DFT results

At the RPA@PBEsol//r²SCAN+rVV10 level, GaMe3 adsorbed on α-cristobalite SiO2(101) with 2.4 OSiMe3 and 2.4 OH per nm² (not dissociated, surface concentration 0.61E14 cm-2) (remark: not checked against measurements; distant slab atoms move, so it may depend on the cell's size; one of several forms of this termination) shows an E_slab+ads − E_slab − E_ads,free of -0.36 eV.
According to rev-vdW-DF2//r²SCAN+rVV10, Pt(MeCp)Me3 adsorbed on hydroxylated α-Al2O3(0001), with 15.3 bridging OH per nm² (not dissociated, surface concentration 0.73E14 cm-2) (remark: not checked against measurements) has an E_slab+ads − E_slab − E_ads,free of -0.66 eV.
At the r²SCAN+rVV10//rev-vdW-DF2 level, atomic F adsorbed on Si-terminated MnP-type RhSi(011) (axes b < a < c) (remark: the same calculation in rev-vdW-DF2 missed its lab check) shows a chemisorption or physisorption energy (negative if bound) of -5.41 eV and an E_f (vs. HF(g), H2(g)) of -1.74 eV.
At the rev-vdW-DF2 level, CF4 adsorbed on TiN(111), with a full layer of NH in the places of the next N (coverage 1.08 per nm², intact) (remark: not checked against measurements; an idealized termination) shows an E_slab+ads − E_slab − E_ads,free of -0.15 eV.
At the vdW-DF2 level, AlCl3 on Ru(0001) bearing a (2×2) quarter layer of O at hcp sites (not dissociated, surface concentration 0.99E14 cm-2) (remark: not checked against measurements; counts from the monomer, though the vapour can be largely dimers) shows an E_slab+ads − E_slab − E_ads,free of -1.96 eV.
At the HSE06-D3//r²SCAN+rVV10 level, atomic O adsorbed on a free monolayer of MoS2 (coverage 0.72 per nm²) (remark: not checked against measurements) shows an E_slab+ads − E_slab − E_ads,free of -3.21 eV and an adsorption energy referenced to half a gas-phase O2 molecule of -0.50 eV.
According to r²SCAN+rVV10, SOCl2 adsorbed on the clean NiSi(010) surface, indexed in the Pnma setting with b shortest (not dissociated, surface concentration 0.89E14 cm-2) (remark: not checked against measurements; the thin slab distorts; the surface is metastable, as it has a lower form; at best metastable, as a reacted form is lower in r2SCAN+rVV10) has an E_slab+ads − E_slab − E_ads,free of -3.83 eV.
At the RPBE//rev-vdW-DF2 level, Mo((CH3)3CN)2(N(CH3)2)2 adsorbed on Mo(110) precovered with 4.6 CN per nm² (supercell area of 1.75 nm²) (remark: the same calculation in rev-vdW-DF2 missed its lab check on clean surfaces; the surface itself rearranges; the layer rearranges into a higher form than its reference, and a lower one may exist) shows a chemisorption or physisorption energy (negative if bound) of 2.70 eV and an E_ads − E_ads(clean surface), positive if weaker of 3.14 eV.